Simulation summary

Sc(IO3)(SeO4) in P3 by DFT-HSE06 => theoretical smallest direct gap 5.91 eV
Zn2NiO3 in P-3m1 by DFT-HSE06 => theoretical smallest direct gap 3.02 eV, mass density 6.88 g/cm³, signed distance to the hull of all other phases (positive above) 96 meV/atom